As-vacancy defect near the interface of pseudomorphically strained In0.5Ga0.5P on GaAs(001), distance from interface 1 into GaAs = 7.7 Å, 4 bonds to Ga by r2SCAN (remark: one site in one model; shallow levels aren't counted; the defect moves or rebonds away from this site) -> most stable defect charge state with the Fermi energy at the valence-band maximum of GaAs 1 e, stable charge q at the GaAs conduction-band edge Fermi level position -3 e
an O vacancy near the interface of HfO2 on Ga-terminated GaAs(001), 0.4 Å into the amorphous HfO2 from interface 2, the lower cation-terminated (001) face of GaAs against HfO2, at a site bonded to 2 Ga + 1 Hf by HISS (remark: one site in one model; shallow levels aren't counted; a lower structure may be missing) -> most stable defect charge state with the Fermi energy at the valence-band maximum of GaAs 2 e, stable charge q at the GaAs conduction-band edge Fermi level position 0.00 e